We ran ωB97M-V//r2SCAN+rVV10 on the reaction O-H* + MoO2Cl2 → O-MoO2Cl* + HCl (first ligand exchange) on hydroxylated hexagonal La2O3(0001), with 10.0 OH per nm² (1.20 nm² cell) (remark: r2SCAN+rVV10 missed its lab check on barriers; a higher saddle may lie on the way; a lower path may exist; the saddle covers only a later part of the step; the saddle may be that of another motion) and found that its activation barrier (from the start of the path) is 1.42 eV, its transition-state energy (relative to the separated reactants) is -1.67 eV, its reverse barrier (from an intermediate) is 0.09 eV and its overall barrier (largest rise from any state to a later one, desorption included) is 1.67 eV. We ran optB88-vdW//rev-vdW-DF2 on SiHBr2(a) → SiHBr(a) + Br(a) on the Si-terminated (10-12) face of NbSi2 (remark: not checked against measurements) and found that its reaction energy (each species adsorbed separately) is -0.71 eV. We ran ωB97M-V/SMD//B3LYP-D4 on the first transition state in the aqueous cleavage of the Si-N bond of Si(NHSiH3)2(NH2)-NH2 (a cluster model of silicon nitride) by HF with H3O⁺ (3 further explicit waters, etchant at 1 mol/L, its parts already together, associative path; at this point: Si-F forms and 2 H transfers) and found that its Si-N Wiberg bond order (bond to the leaving group) is 0.51, its intrinsic atomic orbital charge on the central Si is 1.75 e, its intrinsic atomic orbital charge on the leaving N is -0.77 e and its Si-F Wiberg bond order (forming bond) is 0.14. When a Cl atom (bonded to Si of the surface) of reacted TaCl5 (split into Cl4Ta (on Si) and Cl (on Si)) on bare Si(100), with buckled dimers (p(2×2)) (coverage 0.85 per nm²) is calculated with PBEsol ΔSCF on r2SCAN+rVV10 geometries (remark: its lab check passed, but had no case like this; other products may be lower), the core-level Cl 2p3/2 binding energy (from the vacuum level of the adsorbate-free surface, calibrated to one measured line) is 203.91 eV. When the reaction CCCHCHCHCHCHO* → CHCHCHCHCHCC* + O* on Cu(111) is calculated with harmonic transition-state theory on r2SCAN+rVV10//rev-vdW-DF2 (remark: the same calculation in rev-vdW-DF2 missed its lab check on barriers), the log10 of the forward rate constant in s⁻¹ (200 °C) is -8.4, the log10 of the forward rate constant in s⁻¹ (300 °C) is -4.6, the log10 of the forward rate constant in s⁻¹ (400 °C) is -1.9 and the log10 of the backward rate constant in s⁻¹ (300 °C, per site at unit coverages) is 2.6. We ran transition-state theory on rev-vdW-DF2//r2SCAN+rVV10 (no better than guessing on published processes) on the initial uptake of TaCl5 after the inhibitor butanethiol (100 Pa; a layer with a one-molecule gap in each cell wherever it stays) on clean Cu(111) compared with amorphous SiO2 with an OH density of 4.1 nm⁻² (gas-phase precursor at a pressure of 10 Pa) (remark: this method missed its lab check on sticking probabilities; first steps on ideal surfaces, not a film's selectivity; one patch of a glass that a learned potential made; the limits are for a further step that takes 1 s or no time; the slab has a lower form; this approach missed its lab check on selectivity) and found that its lower limit of log10 of the uptake rate on Cu(111) over that on SiO2 (250 °C) is -22.3 and its upper limit of log10 of the uptake rate on Cu(111) over that on SiO2 (250 °C) is -10.7. We ran transition-state theory on r2SCAN+rVV10 on the reaction O-H* + Ru(tmm)(CO)3 → O-Ru(CO)3(tmm·H)* (Ru(tmm)(CO)3 = tricarbonyl(trimethylenemethane)ruthenium) at a full inhibitor layer of bis(dimethylamino)dimethylsilane (bound by SiMe2(NMe2)2 + H* → SiC4H12N* + C2H7N; 0.7 per nm²) on model SiOCH: methylated a-SiO2, 2.8 Si-CH3 nm⁻², 1.4 OH nm⁻² (1.45 nm² supercell, gas pressure 10 Pa) (remark: not checked against measurements; one patch of a glass that a learned potential made; the product can fall back, so it assumes a further step that takes 1 s; the slab may have a lower form; with estimated vibrations) and found that its log10 of the net rate per site in s⁻¹, ignoring competing reactions (150 °C) is -19.5, its log10 of the net rate per site in s⁻¹, ignoring competing reactions (250 °C) is -18.4 and its log10 of the net rate per site in s⁻¹, ignoring competing reactions (350 °C) is -17.7. When two H trapped at one O vacancy in amorphous In–Ga–Zn–O with an In:Ga:Zn cation ratio of 5:1:3 (averaged over sites) is calculated with HSE06 + transition-state theory with r2SCAN prefactors (remark: a learned potential made the glass; not checked against measurements; a larger cell would probably lower r2SCAN's barrier at most sites), the log10 of the lowest-barrier hop's rate per second (charge 0, from two H on metals to H2, at 100 °C) is -1.7, the log10 of the lowest-barrier hop's rate per second (charge 0, from two H on metals to H2, at 250 °C) is 2.6 and the log10 of the lowest-barrier hop's rate per second (charge 0, from two H on metals to H2, at 400 °C) is 5.0. When the aqueous cleavage of the Si-Sb bond of SiH2(OH)-SbH2 (a cluster model of antimony-doped silicon) by F⁻ (3 extra explicit H2O, [etchant] = 1 M, associative pathway) is calculated with DLPNO-CCSD(T)/CBS//B3LYP-D4 plus ωB97M-V/SMD solvation (remark: this method missed its lab check), the Gibbs energy of the product complex relative to the separated reactants (25 °C) is -34.5 kJ/mol. When extra H atom at an interstitial site near the amorphous Al2O3/amorphous SiO2 interface (within amorphous Al2O3, 2.1 Å off interface 1, attached to 1 O in charge state q = +1, to 2 Al in charge state q = -1, electron chemical potential at the VBM of a-Al2O3, H2 molecules as reference) is calculated with r2SCAN (remark: one site in one model; its depth differs with its charge; not checked against measurements), the formation energy (charge +1) is -1.43 eV and the formation energy (charge -1) is 3.60 eV. When gaseous InHMe2 (name: hydridodimethylindium) is calculated with ωB97M-V//ωB97X-D3(BJ), the C 2p share of the orbital emptied by vertical ionization is 76 %, the In 5p share of the orbital emptied by vertical ionization is 12 %, the H 1s share of the orbital emptied by vertical ionization is 4 % and the root-mean-square radius of the orbital emptied by vertical ionization is 2.0 Å. When tantalum phosphide (TaP) (I41md) is calculated with rev-vdW-DF2 (remark: not checked against measurements), the harmonic enthalpy of formation at 298 K (from solid Ta and black phosphorus) is -0.963 eV/atom.